cesium zinc bismuth arsenide CsZn4BiAs2 [P4/mmm], [001] axis strained uniaxially by +2% by DFT-HSE06 → lowest optical phonon at the zone centre (negative if imaginary) -36.32 cm⁻¹